Simulation summary

* Hf2InN (space group R3m), neutral Hf vacancy (site 2 of 2), 28-atom cell, from the pure elements: r2SCAN meta-GGA formation energy 2.48 eV
* rhombohedral NbHf2TiC4 (space group R3m), neutral antisite Hf on the Nb sublattice (Hf_Nb), 32-atom cell, from the pure elements: OFR2 (remark: doubtful: it includes the strain energy of another functional's geometry) formation energy -0.82 eV
* hexagonal Al3Ti10Sb3 (space group P-62m), neutral Ar interstitial (Ar_i), 32-atom cell, from the pure elements: DFT (PBEsol) formation energy 3.84 eV
* tetragonal Cu4FeLa4BaO13 (space group P4/m), neutral O-site vacancy (V_O) (next to 1 Cu and 1 Fe), 46-atom cell, from the pure elements: DFT (PBEsol) (remark: doubtful) formation energy 2.84 eV
* hexagonal Al9Fe2Ba (space group P6/mmm), neutral B interstitial (B_i), 24-atom cell, from the pure elements: r2SCAN meta-GGA formation energy 1.03 eV
* hexagonal InPdTi (space group P6_3/mmc), neutral antisite Pd on the Ti sublattice (Pd_Ti), 36-atom cell, from the pure elements: r2SCAN+SOC (remark: doubtful: it includes the strain energy of another functional's geometry) formation energy -0.11 eV
* In4Ga2PAs5 (space group C2), neutral Ga vacancy, 36-atom cell, from the pure elements: DFT-LDA (remark: doubtful: it includes the strain energy of another functional's geometry) formation energy 3.45 eV
* hexagonal Ni2Pt3Y (space group P6/mmm), neutral H interstitial (H_i), 36-atom cell, from the pure elements: HSE06 hybrid DFT (remark: doubtful: it includes the strain energy of another functional's geometry) formation energy 0.47 eV
* Mg3CdZn3O7 (space group R3m), neutral Mg vacancy (site 1 of 3), 42-atom cell, from the pure elements: r2SCAN meta-GGA formation energy 8.89 eV
* tetragonal SnPd4Sr2Sb3 (space group P-4m2), neutral interstitial Sr (Sr_i), 30-atom cell, from the pure elements: r2SCAN+SOC (remark: doubtful: it includes the strain energy of another functional's geometry) formation energy 2.27 eV
* monoclinic Ge8S3Te5 (space group Cm), neutral Li interstitial (Li_i), 32-atom cell, from the pure elements: HSE06 hybrid DFT (remark: doubtful: it includes the strain energy of another functional's geometry) formation energy -0.05 eV
* cubic Ni5AuSe8 (space group F-43m), neutral Ni-site vacancy (V_Ni) (4-fold site), 28-atom cell, from the pure elements: HSE06 hybrid DFT (remark: doubtful: it includes the strain energy of another functional's geometry) formation energy 0.25 eV
* monoclinic CaSrBa2O4 (space group P2/m), neutral Ba-site vacancy (V_Ba) (site 1 of 2), 32-atom cell, from the pure elements: r2SCAN meta-GGA formation energy 6.51 eV
* monoclinic AlScY6N8 (space group P2/m), neutral N-site vacancy (V_N) (site 4 of 4), 32-atom cell, from the pure elements: r2SCAN meta-GGA formation energy 4.02 eV
* monoclinic Nb2TaP3 (space group Cm), neutral Nb-site vacancy (V_Nb) (site 4 of 4), 48-atom cell, from the pure elements: PET-OMat-S (machine-learned potential) formation energy 3.76 eV
* monoclinic SiSn (space group C2), neutral Si-site vacancy (V_Si) (site 1 of 3), 30-atom cell, Sn-rich: PET-OMAD-S (machine-learned potential) (remark: doubtful: a label or description may not fit the structure that was computed) formation energy 1.67 eV
* hexagonal Ti2Cl3Br3 (space group P-62m), neutral interstitial Cl (Cl_i), 24-atom cell, from the pure elements: r2SCAN+D3(BJ) formation energy 0.33 eV
* rhombohedral NbZr3C2N2 (space group R-3m), neutral Zr-site vacancy (V_Zr) (next to 3 C and 3 N), 32-atom cell, from the pure elements: vdW-DF2 (remark: doubtful: it includes the strain energy of another functional's geometry) formation energy 3.17 eV
* cubic AlAgYCa (space group F-43m), neutral antisite Al on the Ag sublattice (Al_Ag), 32-atom cell, from the pure elements: r2SCAN-L (remark: doubtful: it includes the strain energy of another functional's geometry) formation energy -0.20 eV
* triclinic Ga2AsSb (space group P1), neutral Sb-site vacancy (V_Sb) (site 1 of 4), 48-atom cell, from the pure elements: r2SCAN meta-GGA (remark: doubtful) formation energy 2.85 eV
* monoclinic ZnCd2S2Se (space group Cm), neutral antisite Cd on the Zn sublattice (Cd_Zn) (site 1 of 2), 24-atom cell, from the pure elements: DFT (PBEsol) (remark: doubtful: it relaxed to a cell whose proportions differ from the given one's by over 8%) formation energy 0.26 eV
* triclinic Cu3Pt5 (space group P1), neutral Pt-site vacancy (V_Pt) (site 1 of 5), 24-atom cell, Cu-rich: r2SCAN meta-GGA formation energy 1.22 eV
* orthorhombic AlCuTi (space group Amm2), neutral Ti-site vacancy (V_Ti) (next to 5 Al, 7 Cu and 4 Ti), 36-atom cell, from the pure elements: DFT (PBEsol) formation energy 2.48 eV
* monoclinic Zn8SeTe7 (space group Cm), neutral Te-site vacancy (V_Te) (site 2 of 5), 32-atom cell, from the pure elements: DFT-LDA (remark: doubtful: it includes the strain energy of another functional's geometry) formation energy 3.39 eV
* orthorhombic Li4Cs2AsSb (space group Pmm2), neutral O interstitial (O_i), 32-atom cell, from the pure elements: DFT (PBEsol) formation energy -2.51 eV
* monoclinic Bi4Sn2In5 (space group P2/m), neutral antisite Bi on the Sn sublattice (Bi_Sn), 33-atom cell, from the pure elements: r2SCAN meta-GGA (remark: doubtful: it includes the strain energy of another functional's geometry) formation energy -0.17 eV
* monoclinic AlSc2Y3N6 (space group C2/m), neutral antisite Sc on the Y sublattice (Sc_Y) (site 2 of 2), 36-atom cell, from the pure elements: vdW-DF-C09 (remark: doubtful: it includes the strain energy of another functional's geometry) formation energy -0.42 eV
* rhombohedral SnZn3CdO6 (space group R3m), neutral antisite Sn on the Zn sublattice (Sn_Zn) (site 2 of 3), 33-atom cell, from the pure elements: r2SCAN meta-GGA formation energy -0.11 eV
* rhombohedral Pb4SSeTe2 (space group R-3m), neutral antisite Te on the Pb sublattice (Te_Pb) (next to 3 Se and 3 Te), 32-atom cell, from the pure elements: optB88-vdW (remark: doubtful: it includes the strain energy of another functional's geometry) formation energy 2.17 eV
* tetragonal Rh3WMg2 (space group P4/mmm), neutral antisite W on the Mg sublattice (W_Mg), 24-atom cell, from the pure elements: HSE06 hybrid DFT (remark: doubtful: it includes the strain energy of another functional's geometry) formation energy 0.57 eV
* tetragonal AlAgZr2 (space group P4/mmm), neutral Al-site vacancy (V_Al), 32-atom cell, from the pure elements: r2SCAN meta-GGA formation energy 2.98 eV
* monoclinic Sn2Zn2Ba3 (space group C2/m), neutral interstitial Sn (Sn_i), 28-atom cell, from the pure elements: PET-OMAD-S (machine-learned potential) formation energy -0.48 eV